Calculations on thermal atomic layer deposition of iridium on Ir(211) from Ir(hfac)(CO)<sub>2</sub> followed by O<sub>3</sub> and then H<sub>2</sub> (doses: 10 Pa for 2 s then 100 Pa for 10 s then 100 Pa for 10 s, with 5 s purges, hfac: hexafluoroacetylacetonate) with a mean-field microkinetic model on RPBE//rev-vdW-DF2 (worse than guessing on published processes) (remark: this model missed its lab check; every site acts as a step edge in the model; the precursor already loosens a ligand as it lands; the model has no sink for the precursor's carbon, so any that stays limits growth; etching, with solid C favoured; that may be false, as this functional puts deposition too far uphill; etching may be this functional's error) yield a net Ir atom uptake per ALD cycle at 100 °C of -6.6e+06 atoms/nm².